Crystal, Space group, Functional, DOS near EF (about ±0.4 eV) [states/eV per atom]
InPd2O4, #88, r2SCAN+SOC, 0.309